DFT results

According to optB88-vdW//r²SCAN+rVV10, tetrakis(dimethylamido)hafnium adsorbed on a full inhibitor layer of pinacolborane (bound by HBpin → BC6H12O2* + ½ H2; 2.7 per nm²) on bare W(110) (1.48 nm² cell) (remark: not checked against measurements) has a molecular adsorption energy (negative if bound) of -0.97 eV.
At the r²SCAN+rVV10 level, HfCl4 adsorbed on a full inhibitor layer of p-toluidine (bound by toluidine + OH* → C7H8N* + H2O; 4.2 per nm²), less one molecule per cell, on amorphous HfO2 film surface with an areal OH density of 6.7/nm² (1.19 nm² cell) (remark: not checked against measurements; includes a rearrangement of the surface; it binds more strongly between the inhibitors; one patch of a glass that a learned potential made) shows a molecular adsorption energy (negative if bound) of -0.90 eV.